Calculated properties

Crystal & Space group & Case & Theory & Result \\
\hline
ordered Sn$_{0.2}$Si$_{0.8}$C & R3m & +1.6% [0001] uniaxial strain & GFN1-xTB (tight binding) & computed band gap E$_{g}$ 1.72 eV \\
HfZr2TiO8 & I-4 & +1% uniaxial strain along [001] & revTPSS & directionally averaged hole effective mass (harmonic mean) 1.567 m0 \\
SnMo$_{2}$VS$_{8}$ & P$\bar{6}$m2 & - & DFT (LDA) & DOS within ~0.4 eV of E$_{F}$ 0.290 states/eV per atom; highest spin magnetic moment among all atomic sites 0.016 μ_B; DOS spin polarization near E$_{F}$ -9.90 % \\
HgGeO₃ & R32, rhombohedral & under biaxial strain of -3% in the (0001) plane, other dimensions fixed & WC & E$_{strained}$ − E$_{unstrained}$ 33.01 meV atom⁻¹; mean in-plane stress σ$_{∥}$ (positive = tensile) -16.06 GPa \\
ordered Zr$_{0.5}$Ti$_{0.5}$Si & P2$_{1}$/m & (010)-plane biaxial strain: +1% & DFT-PBE & DOS within ~0.2 eV of E$_{F}$ 0.332 states/eV per atom; E$_{strained}$ − E$_{unstrained}$ 2.595 meV atom⁻¹; mean in-plane stress σ$_{∥}$ (positive = tensile) 2.532 GPa \\
NbSn$_{2}$S$_{5}$Se & P3m1 & - & DFT (LDA) & DOS within ~0.2 eV of E$_{F}$ 0.290 states/eV per atom \\
CdMgZn2Te4 & Pmm2 & +3% uniaxial strain along [010] & DFT-PBE & cell length a 4.492 angstrom; length of lattice vector b 9.244 angstrom; c 6.307 angstrom; theoretical density 4.932 g/cm^3; average nearest-neighbor distance 2.737 angstrom; shortest Cd–neighbor distance in the first coordination shell 2.847 angstrom \\
Mg$_{2}$Ni$_{3}$Ga & R$\bar{3}$m & - & SevenNet-l3i5 (machine-learned potential) & frequency of the lowest Γ-point optical mode (negative values denote imaginary frequencies) 105.8 cm^-1 \\